{"compound": "amorphous SiO2 film surface with an areal OH density of 4.1/nm²", "system": "TaCl5 adsorbed on a full inhibitor layer of (dimethylamino)trimethylsilane (bound by SiMe3(NMe2) + H* → SiC3H9* + C2H7N; 2.8 per nm²), 1.45 nm² surface unit cell, gas-phase pressure of 10 Pa", "method": "transition-state theory on optB88-vdW//r2SCAN+rVV10", "remark": "not checked against measurements; one patch of a glass that a learned potential made; the slab has a lower form; with estimated vibrations", "base-10 logarithm of the equilibrium fractional coverage of the intact adsorbate at 400 °C, without reactions": -8.3}